Calculated properties

With HSE06, we obtain for a neutral S(i) center in W3MoS6Se2 [No. 187] (36-atom cell, μi = μi(pure element)) (remark: doubtful: it includes the strain energy of another functional's geometry) a defect formation energy of 1.68 eV.

Calculations on a neutral Li(i) center in lithium arsenide [No. 194] (As-rich environment, 24 atoms per supercell) with HSE06 (remark: doubtful: it includes the strain energy of another functional's geometry) yield a defect formation energy of 1.96 eV.

Calculations on a neutral V(Si) center (10-fold site) in TiTaNi2Si2 [No. 38] (24-atom cell, μi = μi(pure element)) with MS-B86bl (remark: doubtful: it includes the strain energy of another functional's geometry) yield a defect formation energy of 2.08 eV.

With HSE06, we obtain for a neutral V(Se) center (site 2 of 2) in CsAg3Se2 [No. 12] (36-atom cell, μi = μi(pure element)) (remark: doubtful: it includes the strain energy of another functional's geometry) a defect formation energy of 1.86 eV.

Calculations on a neutral V(In) center (site 1 of 3) in In6P5As [No. 5] (36-atom cell, μi = μi(pure element)) with PBEsol (remark: doubtful) yield a defect formation energy of 4.10 eV.

Calculations on a neutral V(Fe) center in Sr3Fe2GaO9 [No. 164] (45-atom cell, μi = μi(pure element)) with r²SCAN yield a defect formation energy of 7.98 eV.

Calculations on a neutral Y-on-Ru antisite (site 2 of 2) in Y5Ru2Au [Fmmm] (32-atom cell, from the pure elements) with SevenNet-0 (machine-learned potential) yield a defect formation energy of 1.88 eV.

With r²SCAN+D3(BJ), we obtain for a neutral V(Al) center (site 2 of 2) in Al4TiGeO10 [No. 38] (48-atom cell, μi = μi(pure element)) a defect formation energy of 13.26 eV.

Calculations on a neutral V(Zn) center in SnZnSe2 [No. 59] (32-atom cell, μi = μi(pure element)) with vdW-DF-cx (remark: doubtful: it includes the strain energy of another functional's geometry) yield a defect formation energy of 0.61 eV.

With r²SCAN, we obtain for a neutral B vacancy in MgB2S4 [I4/m] (56-atom cell, from the pure elements) (remark: doubtful) a defect formation energy of 4.49 eV.

With PBEsol, we obtain for a neutral Mo vacancy in V3Mo3Sn2 [R32] (32-atom cell, from the pure elements) a defect formation energy of 2.62 eV.

Calculations on a neutral La(Zn) center in La4CuZn [No. 123] (24-atom cell, μi = μi(pure element)) with r²SCAN yield a defect formation energy of 1.34 eV.

With PBEsol, we obtain for a neutral V(In) center in Sr2LaInTe4 [No. 10] (32-atom cell, μi = μi(pure element)) a defect formation energy of 0.54 eV.

Calculations on a neutral N vacancy (next to 3 Hf and 3 Zr) in HfZr2TiN4 [P3m1] (32-atom cell, from the pure elements) with r²SCAN yield a defect formation energy of 3.76 eV.

Calculations on a neutral Te(Mo) center in WMoS3Te [No. 160] (54-atom cell, μi = μi(pure element)) with PET-OMat-S (machine-learned potential) (remark: doubtful: it includes the strain energy of another functional's geometry) yield a defect formation energy of 4.80 eV.

With HSE06, we obtain for a neutral V(Se) center (next to 3 Cd and 1 Mg) in Mg2Cd4S3Se3 [No. 156] (48-atom cell, μi = μi(pure element)) (remark: doubtful: it includes the strain energy of another functional's geometry) a defect formation energy of 3.18 eV.